DFT results

clean W(110) compared with amorphous SiO2 with an OH density of 4.1 nm⁻², initial uptake of WCl5 with no inhibitor, 10 Pa precursor partial pressure
functional: transition-state theory on optB88-vdW//r2SCAN+rVV10 (no better than guessing on published processes)
remark: r2SCAN+rVV10 missed its lab check on sticking probabilities; first steps on ideal surfaces, not a film's selectivity; one patch of a glass that a learned potential made; the slab has a lower form; this approach missed its lab check on selectivity; uptake on W(110) may be too high
log10 of the uptake rate on W(110) over that on SiO2 (250 °C): 0.1
log10 of the uptake rate on W(110) over that on SiO2 (400 °C): 0.7
log10 of the uptake rate on W(110) over that on SiO2 (550 °C): 1.2